## AlGa3BAs5(010) slab (space group Cm), film 3.9 angstroms in thickness
PBEsol+D3(BJ) results
remark: doubtful: it includes the strain energy of another functional's geometry
surface energy: 0.86 J/m2

## Sc2Sr2BaO6 (space group I4/mmm)
r²SCAN+D3(BJ)-ATM results
formation energy: -3.38 eV/atom

## Ni7CuAg2Ca2 (space group Pm)
r2SCAN meta-GGA results
volume: 13.9 Å³/atom

## RhFe2Zr3, (110) slab, film thickness ~9 Å, {110}-oriented with respect to the parent cubic axes, Ru in place of the outermost Fe
PBEsol+DMFT results
calculated band gap: 0.00 eV